Ga2InP3 (Cmc2_1) was studied in GFN1-xTB (tight binding), where its formation energy referenced to the P63mc phases of GaP and InP equals -132.7 meV atom⁻¹.